## CuSn4, slab cut parallel to the (110) plane, approximately 8 Å thick, with Au on the outermost Sn sites
DFT (PBEsol) results
work function: 4.19 eV

## SrH4O3 (space group Pmc2_1, No. 26), yttrium atom occupying a strontium lattice site (YSr), substituted fraction x = 1/4
PBE+D3(BJ) results
lattice constant a: 3.627 Å
lattice constant b: 6.084 Å
lattice constant c: 6.730 Å
mean distance from the doped site to its 20 nearest neighbours: 2.774 Å
change in volume per atom: -0.571 %

## Ni3Sn-type Mg3Cd, neutral carbon interstitial (C(i)), supercell size: 24 atoms
DFT (PBE) results
largest shift of a host atom: 0.109 Å

## WGeSi (space group I4mm, No. 107)
DFT (PBE) results
volume: 14.6 Å³/atom

## (0001)-oriented GaAs surface (space group R-3m, No. 166), 20.0-Å-thick slab
WC results
remark: doubtful: it includes the strain energy of another functional's geometry
surface energy: 1.27 J/m2
experimental value: GaAs (zinc-blende, F-43m): surface energy 0.86 J/m² ((110) face)

## (010)-oriented HfZrTiN3 surface (space group Imm2, No. 44), 9.0-Å-thick slab
r2SCAN meta-GGA results
remark: doubtful
density of states within about 0.2 eV of the Fermi level: 0.444 states/eV per atom

## Ga2Al3P2As3 (space group Cm, No. 8), neutral missing gallium atom (VGa) (next to 1 As and 3 P), supercell size: 30 atoms
DFT (PBE) results
mean outward shift of the defect site's first shell of neighbours: -0.067 Å
largest shift of a host atom: 0.156 Å

## PbCdTe2 (space group R3m, No. 160)
PBE0@PBE results
calculated band gap: 1.33 eV

## Sn2GeSe6 (space group P-3m1, No. 164)
r²SCAN+D3(BJ) results
lattice constant a: 3.752 Å
lattice constant c: 18.54 Å

## ZrTiSi4 (space group F222, No. 22)
MACE-MPA-0 (machine-learned potential) results
volume: 15.3 Å³/atom

## Cd2BiSbGa2S8 (space group C2, No. 5)
DFT (PBEsol) results
energy of formation: -0.42 eV/atom

## In3Ga3As2P4 (space group Cm, No. 8)
PBE+D3(BJ) results
mean electron mass: 0.05 m_e

## CuSb4AlTe8 (space group C2/m, No. 12), 2D sheet, 1 ML
rev-vdW-DF2 results
ionization energy: 3.66 eV

## Co2GaAs (space group P21), (001) surface, 9.4 Å film
DFT (PBE) results
surface energy: 1.09 J/m2

## BaSrTi2O6 (space group P4mm), N substituting for O (site 4 of 4), 16.7% N
r2SCAN meta-GGA results
remark: doubtful
largest spin moment on one atom: 0.553 μB

## Pd5Pt3GeSi7 (space group Pm)
DFT (PBE) results
density of states within about 0.4 eV of the Fermi level: 0.279 states/eV per atom

## TaNbC (space group P3m1, No. 156), neutral missing tantalum atom (VTa), 27-atom simulation cell, with respect to the elemental phases
DFT (PBEsol) results
defect formation energy: 5.24 eV

## InGaSSe (space group R3m, No. 160)
HSE06@PBE results
calculated band gap: 1.11 eV

## In2Te5 (space group I4/m)
PBE+D3(BJ) results
bulk modulus: 23 GPa

## RuFe2Ni (space group P4/mmm, No. 123)
DFT (PBE) results
energy of formation: 0.14 eV/atom

## Sr2ZrTiO6 (space group Fm-3m, No. 225)
DFT (PBEsol) results
highest zone-centre vibration of the computed cell: 843.2 cm⁻¹

## SnGeO4 (space group Cmmm, No. 65)
HSE06@PBE results
calculated smallest direct gap: 2.776 eV

## CdZnO2 (space group Cm, No. 8), neutral cadmium antisite on the zinc site (CdZn) (site 2 of 3), supercell size: 36 atoms
DFT (PBE) results
mean outward shift of the defect site's first shell of neighbours: 0.188 Å
largest shift of a host atom: 0.201 Å

## K3B2Ta2NbO12 (space group Amm2)
DFT (PBEsol) results
energy of mixing from K3B2Ta3O12 and K3B2Nb3O12 in the P-62m structure: 0.052 meV/atom

## (10-10)-oriented AlN surface, 10.8-Å-thick slab
PBEsol+D3(BJ) results
electron affinity: 3.04 eV
experimental value: AlN (P63mc): electron affinity 1.9 eV

## PbSi2Ge3 (space group Imm2)
MACE-MPA-0 (machine-learned potential) results
energy of formation: 0.16 eV/atom

## PtZnO2 (space group P4/nmm, No. 129), 2D sheet, 1 ML
HSE06@PBE results
ionization energy: 6.71 eV

## SnSiS2Te2 (space group Pm, No. 6)
DFT-LDA results
calculated band gap: 0.00 eV

## α-quartz GeO2 (space group P3221), (0001) surface, 9.6 Å film
SevenNet-0 (machine-learned potential) results
surface energy: 0.52 J/m2

## Sn2Re2AsS7 (space group Cm, No. 8), dopants on mutually distant sites
PBE+D3(BJ) results
remark: doubtful
interaction energy of the pair (negative for attraction): 0.236 eV

## γ''-NbNi3
vdW-DF-C09 results
density of states within about 0.2 eV of the Fermi level: 0.421 states/eV per atom
mean Fermi velocity: 4.022 10⁵ m/s

## CuAlTe2 (space group P-3m1, No. 164)
PBE+D3(BJ) results
density of states within about 0.4 eV of the Fermi level: 0.288 states/eV per atom